Calculated properties

Calculations on the aqueous cleavage of the Si-O bond of Si(OH)2(O⁻)-OSiH3 (a cluster model of SiO2 in an alkali) by HF with H3O⁺ (3 more waters included explicitly, 1 mol dm⁻³ etchant with its components already associated, proceeds associatively) with LC-ωPBE-D3(BJ)/SMD//B3LYP-D4 (remark: this method missed its lab check; in ωB97M-V/SMD it lies below a neighboring minimum, so is no barrier from that side) yield a free energy at 25 °C of the third activated complex (cleavage of the Si-O bond) with the separated reactants taken as zero of -51.6 kJ/mol.
With PBE0-D3(BJ)/SMD//B3LYP-D4, we obtain for Si-H bond cleavage in SiH2(GeH3)-H (SiGe cluster model) by aqueous OH⁻ (3 added explicit waters, c(etchant) = 1 mol/L, along the associative path) (remark: this method missed its lab check; in ωB97M-V/SMD it lies below a neighboring minimum, so is no barrier from that side) a ΔG(separated reactants → H-transfer TS3) at 25 °C of 48.2 kJ/mol.
Calculations on the aqueous cleavage of the Si-Si bond of SiH2(SiH3)-SiH3 (a cluster model of silicon) by OH⁻ with N(CH3)4⁺ (3 further explicit waters, etchant at 1 mol/L, its parts already together, associative path) with PBE0-D3(BJ)/SMD//B3LYP-D4 (remark: this method missed its lab check; in ωB97M-V/SMD it lies below a neighboring minimum, so is no barrier from that side) yield a ΔG(separated reactants → H-transfer TS3) at 25 °C of 30.5 kJ/mol.
Calculations on HBr-mediated Ga–P bond scission in the GaP model cluster GaCl2(H2O)-PH2 in water (extra explicit H2O: 3, etchant: 1 mol/L, preassociated, pathway: metal binds incoming ligand first) with PBE0-D3(BJ)/SMD//B3LYP-D4 (remark: this method missed its lab check; in ωB97M-V/SMD it lies below a neighboring minimum, so is no barrier from that side; includes the metal's uptake of water; the metal may hold too few waters) yield a free energy at 25 °C of the third activated complex (cleavage of the Ga-P bond) with the separated reactants taken as zero of -6.6 kJ/mol.